Simulation summary

tetragonal ZrNi₂Si₂ in No. 139, Ge atom occupying a Ni lattice site, substituted fraction x = 1/10 by r2SCAN+rVV10 -> energy of substitution 2.14 eV
orthorhombic In₂AsPS₆ in No. 44 by PBEsol -> ΔEf -0.15 eV atom⁻¹
trigonal HgSbP in No. 156, (112̄0) facet, 7.7 Å thick by N12-SX (remark: doubtful: this k-mesh is coarse for a metal) -> electron affinity (EA) 3.76 eV
rhombohedral Y₂Sc₄AlN₇ in No. 166, neutral Y on the Sc site (site 1 of 2), 42-atom supercell by GW (G0W0@HSE06) -> calculated largest spacing between adjacent energy levels near the Fermi level 0.896 eV, calculated HOMO-LUMO energy gap ΔEHL 0.896 eV